First-principles data

compound, case, functional, remark, result
reaction Hf(CH3O)(MeCp)2(CH3)* → Hf(cyclo[C(CH2)CHCHCHCH])(CH3O)(MeCp)(CH3)* + H* on Si-terminated HfSi(210) (axes b < c < a), -, harmonic transition-state theory on rev-vdW-DF2, this method missed its lab check on barriers, "log10(k_f/s⁻¹) at 200 °C 3.7; log10(k_f/s⁻¹) at 300 °C 5.3; log10(k_f/s⁻¹) at 400 °C 6.4; log10 γ at 300 °C, γ = reaction probability per gas-surface collision -0.3"
CH₂N(CH₂)CH₂CH₂N* → CH₂CH₂N(CH₂)CH₂* + N* on the Al-terminated Ni₂Al₃(101̄1) surface, -, harmonic transition-state theory on rev-vdW-DF2, this method missed its lab check on barriers, "log10(k_f/s⁻¹) at 200 °C 0.1; log10(k_f/s⁻¹) at 300 °C 2.5; log10(k_f/s⁻¹) at 400 °C 4.1; log₁₀(k_−1/s⁻¹), reverse step, per site with θ = 1 for each reacting adsorbate, T = 300 °C -4.6"
the reaction (Cp)* + O* → cyclo[CCHCHCHCH]* + OH* on Cu(111), -, harmonic transition-state theory on optB88-vdW//rev-vdW-DF2, the same calculation in rev-vdW-DF2 missed its lab check on barriers, "lg(k_f/s⁻¹) at 200 °C, site-normalised, unit coverages 1.6; lg(k_f/s⁻¹) at 300 °C, site-normalised, unit coverages 3.5; lg(k_f/s⁻¹) at 400 °C, site-normalised, unit coverages 4.9; log₁₀(k_−1/s⁻¹), reverse step, per site with θ = 1 for each reacting adsorbate, T = 300 °C 8.8"
reaction Ni(iPr-amd)2* → Ni(iPr-amd)* + iPr-amd* on Al-terminated NiAl(100), "iPr-amd: N,N'-diisopropylacetamidinate", harmonic transition-state theory on rev-vdW-DF2, "this method missed its lab check on barriers; an adsorbed state has a lower form, perhaps behind a barrier; the path may rise further; only an estimate, as no saddle converged", log10(k_f/s⁻¹) at 200 °C 8.6; log10(k_f/s⁻¹) at 300 °C 9.2; log10(k_f/s⁻¹) at 400 °C 9.6